PBEsol predicts that ZrHf3O8 in Pmmm (on the lattice of ZrTi3O8) has a calculated electronic band gap of 3.95 eV. PBE+D3(BJ) predicts that AsIn₂P in No. 115 ((001) biaxial strain, ε = -0.5%) has a ΔE vs. the undeformed cell of 0.357 meV per atom and an average in-plane normal stress (+ tensile, − compressive) of -0.401 GPa. PBEsol predicts that Ru4GeSi3 in R3 has a calculated electronic band gap of 0.18 eV. RPBE gives Al₆CuIr in No. 187 (under 3 GPa) an average volume per atom of 15.5 Å³ per atom. PBE gives InAlSe3 in P63/mmc (on the lattice of InAlS3) an average nearest-neighbor distance of 2.439 Å and an average distance from the Se site to its first coordination shell of 2.539 Å. LDA+SOC gives Ga2PAs in Pmn21 (+2% biaxial strain in the (001) plane) a calculated lowest direct bandgap of 0.633 eV. Measurements on GaP0.5As0.5 (alloy, F-43m) find a smallest direct gap of 2.04 eV (polycrystal, 1e+17 carriers per cm³, 300 K, electroreflectance). PBEsol predicts that HgTe₄Zn₃ in No. 215 (P4̄3m site ordering) has an average volume per atom of 29.5 Å³ per atom. PBEsol predicts that Tl2TaNbS5O in Pmmm (at 2 GPa) has a maximum distance from O to its first-shell neighbors of 2.202 Å and a volumetric strain of -1.933 %.